monoclinic LaSm3O6 (space group Cm) by r²SCAN -> mass per unit volume 7.37 g/cc, formation energy with respect to competing phases 23 meV atom⁻¹
orthorhombic Ti3PdZn2 (space group Pmmm), NM calculation by r²SCAN -> calculated electronic band gap 0.00 eV
monoclinic Sr2GaRuO6 (space group C2/m) by r²SCAN -> mass per unit volume 6.18 g/cc, formation energy with respect to competing phases -18 meV atom⁻¹, atomisation energy per atom 5.27 eV per atom
wolframite-type iron vanadate (space group P2/c) by HSE06 -> calculated direct band gap 3.12 eV, mass per unit volume 4.81 g/cc, formation energy with respect to competing phases 95 meV atom⁻¹ [experimental value: FeVO4 (P-1): optical gap = 2.1 eV, density = 3.68 g/cm³]
stannite CuZn2InS4, (110) surface by r2SCAN+rVV10 -> electron affinity χ from a semilocal functional 4.30 eV, E_vac − E_VBM (semilocal DFT) 5.51 eV
triclinic Lu11Y12ZrO26(O2)11 (space group P1) by r²SCAN -> K0 165 GPa
monoclinic ordered CdGeAs0.5P1.5 (space group C2), Sb atom occupying a Ge lattice site (Sb_Ge) by r2SCAN, against HSE06's band edges -> donor depth below Ec 0.08 eV, energy separation between the deepest defect level and the nearest band edge 0.08 eV
DyRh3Si2 (space group P6/mmm), neutral Rh vacancy, Rh-rich by r²SCAN -> defect formation energy 2.61 eV
tetragonal CdBeS2 (space group I-42d), (110) surface by band alignment in G0W0 (on r2SCAN's bands) -> G₀W₀ ionisation potential (IP) 7.42 eV, depth of the G0W0 conduction band minimum below the vacuum level at the most stable surface 3.43 eV
monoclinic Pb2CdTeO6 (space group P21/c) by HSE06 -> cell volume per atom 14.3 Å^3/atom
orthorhombic MgNiIn (space group Fddd), (012) surface, NM calculation by PBEsol -> work function 3.92 eV
calcite-type scandium borate (space group R-3c) by HSE06 -> calculated direct band gap 6.34 eV
orthorhombic CaInI3 (space group Cmcm), ion: Mn2+ by r2SCAN+U, scaled to measurement -> r²SCAN+U emission energy Eem of Mn²⁺ 1.98 eV
tetragonal ScHf4NbSi4 (space group P4/m) by r²SCAN -> mass per unit volume 9.04 g/cc, formation energy with respect to competing phases 30 meV atom⁻¹, atomisation energy per atom 6.28 eV per atom, DOS at EF 0.62 per eV per atom
HfTi2Ge (space group Cmcm), (001) surface by r²SCAN -> E_surf 2.10 J/m^2
monoclinic LaY3Sc4O12 (space group Pm) by r²SCAN -> cell volume per atom 12.5 Å^3/atom